DFT results

Within DFT (r2SCAN), Mn2ZrAl [Fm-3m, #225] is found to have a reflectivity at 450 nm of 40 %, a reflectivity at 550 nm of 45 %, a reflectivity at 633 nm of 58 % and a reflectivity at 650 nm of 60 %. Within DFT (r2SCAN), LaAg5Ga2 [Immm, #71] is found to have a ρλ product along the least favorable axis of 18.2 ×10⁻¹⁶ Ω m². CaPt6Ga12 [R-3m, #166] was studied in DFT (r2SCAN), where its interband contribution to ε_2 at 0.5 eV equals 56, its interband contribution to ε_2 at 0.75 eV equals 31, its interband contribution to ε_2 at 1 eV equals 30, its interband contribution to ε_2 at 1.25 eV equals 31, its interband contribution to ε_2 at 1.5 eV equals 35 and its interband contribution to ε_2 at 2 eV equals 32. Within r2SCAN+rVV10, C12H14Cl2N2 [Pnnm, #58] is found to have an E_hull of 213 meV atom⁻¹, a cohesive energy (E_coh) of 4.72 eV per atom and a ρ_calc of 1.45 g/cm^3. BaSnS2 [P21/c, #14] was studied in r2SCAN+rVV10, where its bulk modulus B_0 equals 33 GPa. Within DFT (r2SCAN), Ni7PtSi8 [P-1, #2] (remark: metallic, and in good metals electrons carry most of the heat) is found to have a B/G of 2.08, a compressional wave velocity of 6.54 km/s, a shear sound velocity of 3.54 km/s, an average speed of sound of 3.95 km/s, a T_Debye of 509 K and a minimum lattice thermal conductivity of 1.4 W m⁻¹ K⁻¹. LiLa2ScS5 [Cmc21, #36] was studied in DFT (r2SCAN), where its ⟨V_Bader⟩(Li) equals 3.3 Å^3, its ⟨V_Bader⟩(La) equals 20.6 Å^3, its ⟨V_Bader⟩(Sc) equals 10.3 Å^3 and its ⟨V_Bader⟩(S) equals 27.8 Å^3. Sc2O2Se [P-3m1] was studied in DFT (r2SCAN), where its ⟨V_Bader⟩(Sc) equals 9.2 Å^3, its ⟨V_Bader⟩(O) equals 13.2 Å^3 and its ⟨V_Bader⟩(Se) equals 26.8 Å^3. Within DFT (r2SCAN), Y4CoPd3 [Pmm2, #25] is found to have a bulk modulus B_0 of 81 GPa. Within r2SCAN shifted to the HSE06 gap, Rb2InPuO6 [Fm-3m, #225] is found to have a refractive index in the long-wavelength limit of 2.28, an optical dielectric constant of 5.19, a 589 nm refractive index of 2.49, a photon energy hν at the 1 per micron onset of direct absorption of 2.76 eV, a calculated onset–gap separation (E_onset − E_gap) of 0.15 eV and a photon energy hν at the 10 per micron onset of direct absorption of 2.84 eV. Sc3Rh4Sb [R-3m, #166] was studied in DFT (r2SCAN), where its average Sc Bader charge equals 1.58 e, its average Rh Bader charge equals -1.19 e and its average Sb Bader charge equals 0.00 e. Within DFT (r2SCAN), Mg2NiGa [P63/mmc, #194] is found to have a ρλ product along the least favorable axis of 42.2 ×10⁻¹⁶ Ω m².